Calculated properties

rhombohedral MgAl₂GeO₆ [#146]; rigid-ion Morse (force field); bulk elastic modulus: 229 GPa